{"formula": "amorphous Al2O3 with 7.2 OH per nm², carrying the product of O-H* + Ru(PhEt)(Et-chd) → O-Ru(PhEt)(Et-chd·H)*", "case": "reaction Ru(PhEt)(Et-chd·H)* + H2 → RuH(PhEt)(Et-chd·H)* + H* (with that H on an atom that held the fragment), 1.11 nm² cell, gas at 10 Pa", "xc": "transition-state theory on rev-vdW-DF2//r2SCAN+rVV10", "remark": "not checked against measurements; a lower path may exist; one patch of a glass that a learned potential made; the adsorbed and transition states count from slightly different forms of the surface; the reference surface relaxed to a lower form; the slab has a lower form; the surface rearranged as it relaxed; with estimated vibrations", "base-10 logarithm of the unimolecular rate constant from the adsorbed state in s⁻¹ at 250 °C": 3.2}
{"formula": "amorphous Si3N4 with 4.3 NH2 and 4.3 NH per nm²", "case": "reaction [C5H7O2]* + MoO2Br2 → Br* + [C5H7O2]MoO2Br at a full inhibitor layer of acetylacetone (enol) (bound by Hacac + NH2* → C5H7O2* + NH3; 3.4 per nm²), 1.16 nm² cell, gas at 10 Pa", "xc": "transition-state theory on rev-vdW-DF2//r2SCAN+rVV10", "remark": "not checked against measurements; a higher saddle may lie on the way; its edge-sharing tetrahedra may be unusually reactive; one patch of a glass that a learned potential made; the slab has a lower form; with estimated vibrations", "base-10 logarithm of the unimolecular rate constant from the adsorbed state in s⁻¹ at 400 °C": -12.4}
{"formula": "amorphous HfO2 with 6.7 OH per nm²", "case": "reaction [C6H5S]* + HfCp(NMe2)3 → NMe2* + [C6H5S]Hf(C5H5)(NMe2)2 (HfCp(NMe2)3 = (cyclopentadienyl)tris(dimethylamido)hafnium) at a full inhibitor layer of benzenethiol (bound by PhSH + OH* → C6H5S* + H2O; 4.2 per nm²), 1.19 nm² cell, gas at 10 Pa", "xc": "transition-state theory on optB88-vdW//r2SCAN+rVV10", "remark": "not checked against measurements; a higher saddle may lie on the way; from a constrained structure, not a true saddle; one patch of a glass that a learned potential made; with estimated vibrations", "base-10 logarithm of the unimolecular rate constant from the adsorbed state in s⁻¹ at 250 °C": -25.9}
{"formula": "amorphous SiO2 with 4.1×10¹⁴ OH/cm²", "case": "reaction O-[C4H12NSi]* + MoF6 → O-MoF5* + [C4H12NSi]F at a full inhibitor layer of bis(dimethylamino)dimethylsilane (bound by SiMe2(NMe2)2 + H* → SiC4H12N* + C2H7N; 2.1 per nm²), less one molecule per cell,, in-plane cell area 1.45 nm², pressure of the gas 10 Pa", "xc": "transition-state theory on optB88-vdW//r2SCAN+rVV10", "remark": "not checked against measurements; its electronic state is in doubt; one patch of a glass that a learned potential made; the reference layer relaxed to a lower form; the slab has a lower form; with estimated vibrations", "base-10 logarithm of the unimolecular rate constant from the adsorbed state in s⁻¹ at 400 °C": -3.4}
{"formula": "pristine W(110)", "case": "reaction [C2H3O2]* + Hf(MeCp)2Me(OMe) → Me* + [C2H3O2]Hf(MeCp)2(OMe)* (Hf(MeCp)2Me(OMe) = methoxo(methyl)bis(methylcyclopentadienyl)hafnium) at a full inhibitor layer of acetic acid (bound by AcOH → C2H3O2* + ½ H2; 7.4 per nm²), in-plane cell area 1.48 nm², pressure of the gas 10 Pa", "xc": "transition-state theory on rev-vdW-DF2//r2SCAN+rVV10", "remark": "not checked against measurements; from a constrained structure, not a true saddle; its electronic state is in doubt; with estimated vibrations", "base-10 logarithm of the unimolecular rate constant from the adsorbed state in s⁻¹ at 250 °C": -58.1}
{"formula": "bare (100) face of TiN", "case": "reaction Ru(tmm)(CO)3 → Ru(tmm)(CO)2* + CO* (Ru(tmm)(CO)3 = tricarbonyl(trimethylenemethane)ruthenium) at a full inhibitor layer of 1,2,4-triazole (bound by triazole → C2H2N3* + ½ H2; 5.6 per nm²), in-plane cell area 1.78 nm², pressure of the gas 10 Pa", "xc": "transition-state theory on optB88-vdW//r2SCAN+rVV10", "remark": "not checked against measurements; from a constrained structure, not a true saddle; with estimated vibrations", "base-10 logarithm of the unimolecular rate constant from the adsorbed state in s⁻¹ at 250 °C": -28.5}
{"formula": "pristine Ru(0001)", "case": "reaction PhPO3H2 → C6H6O3P* + H* (by C-H scission; PhPO3H2 = phenylphosphonic acid), in-plane cell area 1.01 nm², pressure of the gas 10 Pa", "xc": "transition-state theory on rev-vdW-DF2//r2SCAN+rVV10", "remark": "this method missed its lab check on sticking probabilities; with estimated vibrations", "base-10 logarithm of the unimolecular rate constant from the adsorbed state in s⁻¹ at 250 °C": 6.2}
{"formula": "pristine Cu(111)", "case": "reaction [C6H6N]* + Hf(OiPr)4 → OiPr* + [C6H6N]Hf(OiPr)3 (Hf(OiPr)4 = tetraisopropoxohafnium) at a full inhibitor layer of aniline (bound by aniline → C6H6N* + ½ H2; 5.4 per nm²), less one molecule per cell,, in-plane cell area 1.48 nm², pressure of the gas 10 Pa", "xc": "transition-state theory on optB88-vdW//r2SCAN+rVV10", "remark": "not checked against measurements; a surface atom is drawn up, over an unknown barrier; an inhibitor lifts off the surface, over an unknown barrier; from a constrained structure, not a true saddle; with estimated vibrations", "base-10 logarithm of the unimolecular rate constant from the adsorbed state in s⁻¹ at 250 °C": -13.1}
{"formula": "bare Mo(110)", "case": "reaction Mo(NtBu)2(NMe2)2 → Mo(NtBu)(NMe2)2* + NtBu* (Mo(NtBu)2(NMe2)2 = bis(tert-butylimido)bis(dimethylamido)molybdenum) at a full inhibitor layer of pyridine (bound by pyridine → C5H4N* + ½ H2; 4.6 per nm²), less one molecule per cell,, 1.54 nm² cell, gas at 10 Pa", "xc": "transition-state theory on rev-vdW-DF2//r2SCAN+rVV10", "remark": "not checked against measurements; from a constrained structure, not a true saddle; its electronic state is in doubt; the inhibitors move aside, over an unknown barrier; with estimated vibrations", "base-10 logarithm of the unimolecular rate constant from the adsorbed state in s⁻¹ at 250 °C": -38.2}